Calculated properties

formula; symmetry; system; functional; remark; result
shorted Al0.86Sc0.14N thin-film capacitor (wurtzite structure, (0001) orientation) with WN(0001) electrodes terminated by nitrogen; -; 8 cation layers, cation-ordered alloy with the minority species in zigzag chains, NiAs-structured WN strained into lattice match with the film, sharp-interface monodomain model; r²SCAN+rVV10; "not checked against measurements; an electrode reconstructed"; out-of-plane electric field E_z inside the film (negative if antiparallel to P) 1.9 MV/cm
glassy Si2N2O; -; reaction Si-N + H2S → Si-SH + H-N of one molecule with one Si-N bond, at one Si–N bond (1.72 Å) chosen for its low-lying transition state, where the attacked Si has 1 O and 3 N neighbors and the leaving N has 3 Si, at 87° and 122° to the bond; r²SCAN on r²SCAN+rVV10 geometries; "not checked against measurements; a learned potential made the glass"; ΔE(free molecule + empty glass → pre-reaction complex) 0.75 eV
aqueous-phase Si–C bond cleavage by H2O in a SiF3-CH3 cluster model of low-k organosilicate glass; -; 1 further explicit water, in pure water, associative path; LC-ωPBE-D3(BJ)/SMD//B3LYP-D4; "this method missed its lab check; the change with temperature is unreliable"; "decadic logarithm of the Eyring–Polanyi rate per bond in s⁻¹ at 80 °C in neat water -12.2; decadic logarithm of the Eyring–Polanyi rate per bond in s⁻¹ at 160 °C in neat water -9.0"
CF2 on GaN(0001) where there are three Cl to every four outermost Ga atoms; -; undissociated, 0.95 molecules/nm²; RPBE-D3//r²SCAN+rVV10; "not checked against measurements; the slab has an unscreened polarization field; a bond of the surface opens"; binding energy to the surface (negative if bound) -0.41 eV
O/TiN(111) (1 ML in bulk-continuation N sites, 1/3 of the O present as OH); -; "C atom (in C11H24HfN3, which has no bond to the surface; bonded to H, 2 C and Hf; one of 5 alike) of reacted HfCp(NMe2)3 (turned into C11H24HfN3 (with H from the slab, with no bond to the surface)), adsorbate coverage of 0.62 per nm²"; RPBE ΔSCF on r²SCAN+rVV10 geometries; "not checked against measurements; an idealized termination; other products may be lower; the hole is probably overscreened in this small cell; a charge-transfer final state, so the main line may lie higher"; core-level C 1s binding-energy shift (relative to C bonded to H, 2 C and Hf in gaseous HfCp(NMe2)3, after adding the adsorbate-free surface's work function) -0.70 eV
amorphous gallium-zinc oxide (1:1 Ga:Zn); -; "Ga atom (neighbours O at 1.75, 1.76 and 1.79 Å; nearest metal Ga at 2.95 Å; 2.86 Å from the defect) at an O vacancy (charge +2; the missing O was bonded to 2 Ga and 1 Zn; nearest metals Zn at 2.0 Å, Ga at 2.2 Å, Ga at 2.9 Å, Zn at 3.3 Å and Ga at 3.5 Å)"; r2SCAN; "not checked against measurements; a learned potential made the glass; without the cell's charged background, about 0.2 eV higher per unit of positive charge; with the core hole its sign may differ"; "Ga 1s binding energy shift in the initial-state approximation, relative to the Ga mean in the pristine film 1.08 eV; Ga 1s binding energy shift in the initial-state approximation, relative to the same atom without the defect 1.25 eV"
NbN; P-6m2; Zn migration by the vacancy mechanism, on Nb's site, paired with a vacancy of Nb, rich limits set by the pure elements or spontaneous vacancies, ignoring other compounds; PBEsol on r²SCAN geometries; "the same calculation in r2SCAN missed its lab check; diffusion in real samples may be far faster"; "activation energy of diffusion with equilibrium vacancies, Nb-rich 5.69 eV; activation energy of diffusion with equilibrium vacancies, N-rich 3.03 eV"
the reaction Ru(acac)2(CO)2* → Ru(acac)2(CO)* + CO* on Ru(10-15) precovered with 8.9 H per nm²; -; 1.69 nm² cell, acac: acetylacetonate; harmonic transition-state theory on optB88-vdW//rev-vdW-DF2; "the same calculation in rev-vdW-DF2 missed its lab check on clean surfaces' barriers; any barrier to entering the layer is left out; may be too fast, as any rise to the separated fragments isn't counted"; log10 of the reactive sticking coefficient at 300 °C, neglecting site blocking by the layer 0.0
O interstitial near the interfaces of HfO2 on SiO2 on Si(001); -; 0.6 Å into the Si from interface 1, the upper (001) face of Si against SiO2, bonded to 2 Si at charge 0, Fermi level at the VBM of Si, against O2 molecules; HISS; "one site in one model; the defect moves or rebonds away from this site; not converged with the cell's size; not checked against measurements"; E_form(q = 0) -4.79 eV
aqueous [Zr(C10H14N2O8)(H2O)2]²⁺ ion; -; "dodecahedral, singlet, ligand bound by 2 amine N and 4 carboxyl O, protonated at carboxyl O ×2; ligand, in any protonation state: ethylenediaminetetraacetate"; ωB97M-V/SMD//B3LYP-D4 with no outer waters; -; "E_HOMO -10.739 eV; lowest virtual orbital energy ε_L (possibly a diffuse state) 0.152 eV; ΔE_solv (continuum model) -909.5 kJ mol⁻¹; μ about the COM 20.97 D"
interstitial O near the interface of SiO2 on 4H-SiC(11-20); -; 1.7 Å into the 4H-SiC from interface 2, bonded to 3 Si at charge +2, bonded to 1 C + 1 Si at charge -2, Fermi level at the VBM of 4H-SiC, against O2 molecules; HISS; "one site in one model; includes a wider rearrangement of the stack; not checked against measurements"; "E_form(q = -1) 1.77 eV; E_form(q = -2) 5.28 eV"
the reactant complex of the gas-phase protolysis NiCp2 + PH3 → Ni(PH2)Cp + CpH; -; triplet; ωB97X-D3(BJ); -; "distance between the H and C atoms that become bonded in the reaction 3.28 Å; MBO(H–C) for the bond formed during the reaction 0.00"